[DFT (PBEsol)] Ti₃Mo₃Co₇ (R3m): calculated bandgap energy = 0.00 eV
[r2SCAN meta-GGA] TiTaW₂Mo₄ (P4/mmm), biaxial ε∥ = +2.25%, (001) plane: calculated bandgap energy = 0.00 eV
[HSE06 hybrid DFT] parascandolaite (KMgF₃): calculated bandgap energy = 9.18 eV
[optB88-vdW] AsSb₃Se₃Te₃ (Cm): calculated bandgap energy = 0.35 eV
[vdW-DF] ordered InTe₀.₅Se₀.₂₅S₀.₂₅ (Cm): calculated bandgap energy = 0.28 eV
[r2SCAN meta-GGA] RhHgPb4 (I422), +1.5% uniaxial strain along [100], other dimensions held: calculated bandgap energy = 0.00 eV
[r2SCAN meta-GGA] ordered TiSi₀.₅Ge₀.₅ (Pmmm), biaxial ε∥ = +0.5%, (001) plane: calculated bandgap energy = 0.00 eV
[HSE06@PBE] Li6NBr3 (Fm-3m), at 4 GPa: calculated bandgap energy = 3.80 eV